Simulation summary

With r²SCAN+U, we obtain for Ti4Ba3O9 in C2 a ΔEf of -3.14 eV per atom.